[DD-RSH-CAM with spin-orbit coupling] La4O4SeS2 [Amm2]: calculated DD-RSH-CAM minimum direct gap minus fundamental gap = 0.00 eV
[DD-RSH-CAM with spin-orbit coupling] BaSiO3 [P2_12_12_1]: calculated DD-RSH-CAM minimum direct gap minus fundamental gap = 0.13 eV
[DD-RSH-CAM with spin-orbit coupling] LaBaF5 [C2/c]: calculated DD-RSH-CAM minimum direct gap minus fundamental gap = 0.04 eV
[DD-RSH-CAM with spin-orbit coupling] Ga3AlSb4 [P-43m]: calculated DD-RSH-CAM minimum direct gap minus fundamental gap = 0.09 eV
[DD-RSH-CAM with spin-orbit coupling] CaGaO4B [Ccc2]: calculated DD-RSH-CAM minimum direct gap minus fundamental gap = 0.06 eV
[DD-RSH-CAM with spin-orbit coupling] CdPb2TeO6 [C2/c]: calculated DD-RSH-CAM minimum direct gap minus fundamental gap = 0.54 eV
[DD-RSH-CAM] CaSi2O5 [P-1]: calculated DD-RSH-CAM minimum direct gap minus fundamental gap = 0.25 eV
[DD-RSH-CAM] zircon-type VPrO4 (remark: 4f levels left out): calculated DD-RSH-CAM minimum direct gap minus fundamental gap = 0.00 eV